{"compound": "CaZn2Si2", "space_group": "I4/mmm, #139", "system": "As(Si), 1 out of 10", "method": "HSE06", "substitution energy E_sub [eV]": -0.13}